## Ni3Pt2Ga [Cmmm]
HLE17 results
density of electronic states g(E) within roughly 0.2 eV on either side of the Fermi level: 1.048 states/eV per atom

## CaIr2Pb7 [I4/mmm]
HSE12s results
density of electronic states g(E) within roughly 0.2 eV on either side of the Fermi level: 0.425 states/eV per atom

## Ti2Ni7 [Fmmm]
r2SCAN results
density of electronic states g(E) within roughly 0.2 eV on either side of the Fermi level: 0.950 states/eV per atom

## HfAu4Zn [F-43m], on the lattice of HfCu4Zn
vdW-DF-C09 results
density of electronic states g(E) within roughly 0.2 eV on either side of the Fermi level: 0.211 states/eV per atom